Computed values

With WC, we obtain for GeLi2MgTe4 (I-4) a G_H of 8.43 GPa, an aggregate Young's modulus Y (VRH) of 22.89 GPa, a single-crystal elastic constant C11 of 35.19 GPa, a single-crystal elastic constant C12 of 21.45 GPa and a single-crystal elastic constant C13 of 23.79 GPa.
With DFT (PBEsol), we obtain for Co2NiPd (P4/nmm) (using the Co2PtPd cell parameters) (remark: doubtful) a magnetocrystalline anisotropy energy (positive for an easy axis) of -0.050 meV atom⁻¹ and a K_u of -0.624 MJ/m³.